Simulation summary

Crystal & Symmetry & System & Method & Result \\
\hline
tetragonal Tl$_2$SbBi & I$\bar{4}$2d & - & r2SCAN & density of states within about 0.2 eV of the Fermi level 0.150 states/eV per atom \\
NbReS3Se & P3m1 & - & rVV10 & density of states within about 0.2 eV of the Fermi level 0.748 states/eV per atom; spin polarisation near the Fermi level 10.86 %; shear modulus (Hill average) 22.20 GPa; Young's modulus (Hill average) 58.16 GPa; elastic constant C11 120.0 GPa; elastic constant C12 65.69 GPa \\
Ga2Cu3Dy & P6/mmm & - & r2SCAN & density of states within about 0.2 eV of the Fermi level 1.187 states/eV per atom; spin polarisation near the Fermi level -66.06 %; largest spin moment on one atom 4.688 μB \\
Ag2BC2 & I4/mmm & on the lattice of Mg2BC2 & r2SCAN & density of states within about 0.2 eV of the Fermi level 0.517 states/eV per atom \\
rhombohedral TaInO$_2$ & R$\bar{3}$m & - & HISS & density of states within about 0.2 eV of the Fermi level 0.341 states/eV per atom; mean Fermi velocity 7.016 10⁵ m/s \\
orthorhombic AgCu & Pmma & - & LDA (VWN) & density of states within about 0.2 eV of the Fermi level 0.319 states/eV per atom; mean Fermi velocity 10.02 10⁵ m/s \\
tetragonal CaNi$_3$B & P4mm & - & PBEsol & density of states within about 0.2 eV of the Fermi level 0.495 states/eV per atom; shear modulus (Hill average) 51.82 GPa; Young's modulus (Hill average) 138.9 GPa; elastic constant C11 223.4 GPa; elastic constant C12 81.73 GPa; elastic constant C13 120.6 GPa \\
orthorhombic Ca$_2$BiSb$_2$ & Immm & (100) in-plane biaxial strain of +1.2% & rev-vdW-DF2 & density of states within about 0.2 eV of the Fermi level 0.457 states/eV per atom; energy relative to the unstrained cell 1.748 meV/atom; mean in-plane stress, positive in tension 0.695 GPa \\
cubic LiAg$_2$Ge & Fm$\bar{3}$m & - & PBEsol & density of states within about 0.2 eV of the Fermi level 0.242 states/eV per atom; mean Fermi velocity 10.42 10⁵ m/s; shear modulus (Hill average) 27.10 GPa; Young's modulus (Hill average) 73.10 GPa; elastic constant C11 91.93 GPa; elastic constant C12 74.76 GPa \\
CaNiSe2 & Cmcm & - & MS1 & density of states within about 0.2 eV of the Fermi level 0.430 states/eV per atom \\
Mg4PdGa & I422 & - & PBEsol & density of states within about 0.2 eV of the Fermi level 0.331 states/eV per atom \\
hexagonal Ti$_2$PtCuIn$_2$ & P$\bar{6}$m2 & - & BEEF-vdW & density of states within about 0.2 eV of the Fermi level 0.862 states/eV per atom \\
tetragonal WCo & P4/mmm & - & OFR2 & density of states within about 0.2 eV of the Fermi level 0.553 states/eV per atom; mean Fermi velocity 5.613 10⁵ m/s \\
cubic WMnFeAl & F$\bar{4}$3m & - & optB88-vdW & density of states within about 0.2 eV of the Fermi level 0.217 states/eV per atom; mean Fermi velocity 2.189 10⁵ m/s \\
trigonal Pd$_2$PtIn$_3$ & P$\bar{3}$m1 & - & PBEsol & density of states within about 0.2 eV of the Fermi level 0.360 states/eV per atom \\
trigonal InGa$_2$AsSb$_2$ & P3m1 & (10$\bar{1}$0)-plane biaxial strain: -4.5%, cell clamped out of plane & PBEsol & density of states within about 0.2 eV of the Fermi level 0.072 states/eV per atom; energy relative to the unstrained cell 49.50 meV/atom; mean in-plane stress, positive in tension -6.776 GPa \\
monoclinic Sr$_2$SnPbSi & Pm & (010)-plane biaxial strain: +2.4%, cell clamped out of plane & PBEsol & density of states within about 0.2 eV of the Fermi level 0.484 states/eV per atom; energy relative to the unstrained cell 9.920 meV/atom; mean in-plane stress, positive in tension 1.987 GPa \\
tetragonal YRu$_2$P$_2$ & I4/mmm & - & TM & density of states within about 0.2 eV of the Fermi level 0.368 states/eV per atom \\
rhombohedral Ca$_2$Cu$_3$Si & R$\bar{3}$m & in the Ca$_2$Ir$_3$Si lattice & PBEsol & density of states within about 0.2 eV of the Fermi level 0.396 states/eV per atom; Drude plasma energy (mean over directions) 4.850 eV; Drude plasma energy (in the basal plane) 4.327 eV; Drude plasma energy (along c) 5.753 eV; resistivity times mean free path, ρλ (mean over directions) 14.61 10⁻¹⁶ Ω m²; resistivity times mean free path, ρλ (in the basal plane) 17.00 10⁻¹⁶ Ω m² \\
cubic MgZrPtAg & F$\bar{4}$3m & - & PBEsol & density of states within about 0.2 eV of the Fermi level 0.686 states/eV per atom; mean Fermi velocity 4.221 10⁵ m/s; shear modulus (Hill average) 37.86 GPa; Young's modulus (Hill average) 103.8 GPa; elastic constant C11 164.2 GPa; elastic constant C12 118.3 GPa \\
Ga3In2P4Sb & Imm2 & on the lattice of Ga3In2As4Sb & PBEsol & density of states within about 0.2 eV of the Fermi level 0.046 states/eV per atom \\
orthorhombic ZrNbWPd & Immm & under uniaxial strain of -2% in the [010] direction & PBEsol & density of states within about 0.2 eV of the Fermi level 0.726 states/eV per atom; energy relative to the unstrained cell 3.541 meV/atom; uniaxial stress, positive in tension -3.569 GPa \\
Sr2Cd4AlInSi2 & C2 & at 1 GPa & PBEsol & density of states within about 0.2 eV of the Fermi level 0.226 states/eV per atom \\
tetragonal Au$_3$AgZn$_2$ & P4/mmm & - & AM05 & density of states within about 0.2 eV of the Fermi level 0.264 states/eV per atom \\
rhombohedral Sc$_2$TiN$_2$ & R$\bar{3}$m & - & HSE06 & density of states within about 0.2 eV of the Fermi level 0.323 states/eV per atom \\
tetragonal CaRu$_2$GeAs & I4mm & - & HSE06 & density of states within about 0.2 eV of the Fermi level 0.376 states/eV per atom \\
hexagonal V$_3$MoN$_4$ & P$\bar{6}$m2 & - & HSE06 & density of states within about 0.2 eV of the Fermi level 0.198 states/eV per atom; shear modulus (Hill average) 295.5 GPa; Young's modulus (Hill average) 706.3 GPa; elastic constant C11 741.1 GPa; elastic constant C12 204.0 GPa; elastic constant C13 148.3 GPa \\
cubic CaLi$_2$ & Fd$\bar{3}$m & in the CaAl$_2$ lattice & HSE06 & density of states within about 0.2 eV of the Fermi level 0.668 states/eV per atom \\
hexagonal TaSnSe$_2$ & P$\bar{6}$m2 & under uniaxial strain of -1.5% in the [1$\bar{1}$00] direction & v2-sregTM & density of states within about 0.2 eV of the Fermi level 0.402 states/eV per atom; mean Fermi velocity 5.269 10⁵ m/s \\
monoclinic Ga$_2$B$_2$N$_2$SbAs & Cm & - & r2SCAN & density of states within about 0.2 eV of the Fermi level 0.066 states/eV per atom \\
hexagonal ScPd$_2$Ga & P6$_3$/mmc & - & r2SCAN+D3(BJ)-ATM & density of states within about 0.2 eV of the Fermi level 0.608 states/eV per atom \\
orthorhombic CaAuLi & Imm2 & - & r2SCAN+SOC & density of states within about 0.2 eV of the Fermi level 0.446 states/eV per atom \\